Computed values

According to DFT-PBE, Mg₂SnSiO₆ (R3, no. 146) (+3.6% uniaxial strain along [0001], other dimensions held) has a theoretical E_gap of 3.28 eV.